1. orthorhombic BaNi2Zn3 (Cmcm, No. 63), shear strain of +1.12% between the [001] and [010] directions: DFT-r2SCAN density of states within about 0.4 eV of the Fermi level 0.549 states/eV per atom, energy relative to the unstrained cell 0.322 meV/atom, shear stress 0.526 GPa
2. orthorhombic CoRuAg14 (Cmmm, No. 65): DFT-HSE06 density of states within about 0.4 eV of the Fermi level 0.250 states/eV per atom, spin polarisation near the Fermi level -1.85 %, largest spin moment on one atom 2.009 μB
3. orthorhombic Al7N3As3Sb (Imm2, No. 44): SG4 density of states within about 0.4 eV of the Fermi level 0.129 states/eV per atom
4. trigonal HfW4Si3C8 (P3m1, No. 156): DFT (LDA) density of states within about 0.4 eV of the Fermi level 0.448 states/eV per atom
5. monoclinic ordered Sc3As2Te0.5S0.5 (C2/m, No. 12), under uniaxial strain of -1% in the [001] direction: DFT-HSE06 density of states within about 0.4 eV of the Fermi level 0.280 states/eV per atom
6. MgAl2Nb6C3 (Cc): r²SCAN+D3(BJ) density of states within about 0.4 eV of the Fermi level 0.354 states/eV per atom, energy relative to the Cm order with 67% unlike pairs 0.054 meV/atom
7. NiGe2 (Cmce), -1% biaxial strain in the (010) plane: optB88-vdW density of states within about 0.4 eV of the Fermi level 0.364 states/eV per atom
8. trigonal B5AlP5As (P3m1, No. 156), uniaxial strain ∥ [11-20]: +3%, transverse dimensions constant: DFT-PBEsol density of states within about 0.4 eV of the Fermi level 0.084 states/eV per atom, energy relative to the unstrained cell 8.732 meV/atom, uniaxial stress, positive in tension 7.461 GPa